Computed values

Crystal, Space group, Method, Closest atom–atom distance [Å]
TiWO3, C2/m, DFT (r2SCAN), 1.942